DFT results

MACE-MPA-0 (machine-learned potential) predicts that a sheet of TaInPCl (-1.5% biaxial strain in its plane) (remark: without LO-TO splitting) has a highest-frequency Γ mode without LO–TO splitting of 290 1/cm. r²SCAN gives 14H-silicon carbide an E_form of -0.36 eV atom⁻¹. When SiC (cubic, beta, F-43m) is measured, the formation enthalpy is -65.3 kJ/mol (298.15 K). r²SCAN gives LaAlTa2O8 in C2 a lattice parameter a of 6.666 Å, a unit-cell parameter b of 11.56 Å, a c-axis lattice parameter of 4.950 Å, a mass density of 6.952 g/cm3, an average nearest-neighbor distance ⟨d_NN⟩ of 1.923 Å and a conventional unit-cell parameter β of 124.8 degrees. GGA-PBEsol gives Cd5In3 in P3m1 a lattice parameter a of 3.146 Å, a c-axis lattice parameter of 21.10 Å, a mass density of 8.326 g/cm3 and an average nearest-neighbor distance ⟨d_NN⟩ of 3.097 Å. DFT-LDA predicts that SnGeS2 in Pmn21 (+1.5% shear strain between [001] and [010]) (remark: doubtful: the k-points may have missed a band edge, or a crossing of bands) has a conduction-band effective mass of 0.24 mₑ. GGA-PBEsol predicts that 211 MAX phase Zr2AlC (biaxially strained by -2% in the (0001) plane) has a N(E) within ~0.2 eV of E_F of 0.371 states/eV per atom, an E(ε) − E(0) of 13.34 meV per atom and a half-trace of the in-plane stress tensor (compression negative) of -6.381 GPa. LAK predicts that RuIr in Cmmm has a N(E) within ~0.2 eV of E_F of 0.842 states/eV per atom, an average Fermi velocity of 7.421 10⁵ m/s, a near-E_F spin polarization of -7.77 % and a maximum local spin moment of 1.116 μ_B. DFT-LDA gives Ge2SbGaTe5 in P3m1 a N(E) within ~0.2 eV of E_F of 0.302 states/eV per atom. WC gives RbKCa2F6 in Fm-3m (under uniaxial strain of +1% in the [001] direction) a conduction-band effective mass of 0.53 mₑ. GGA-PBEsol gives WSnSi in Cm an E_form of 0.07 eV atom⁻¹. PET-OMat-S (machine-learned potential) gives Ga2AlNAs2 in Imm2 a θ_D from the mean sound velocity of 397.1 K. optB88-vdW predicts that corundum-type gallium oxide (biaxially strained by -1.5% in the (0001) plane) has a hole effective mass (harmonic mean over directions) of 1.295 mₑ.